First-principles data

Formula, Symmetry, Case, Functional, Lattice parameter along the a axis [Å], Lattice parameter c [Å], ρ_calc [g/cm^3], Average nearest-neighbor distance [Å], Shortest center-to-vertex distance in the Sr coordination polyhedron [Å], Maximum first-shell Sr–neighbour separation r_max [Å]
SrPbGe2O6, P4/mmm, "ε_[001] = +2.25%, uniaxial", PBEsol, 5.368, 3.910, 7.899, 2.067, 2.684, 2.705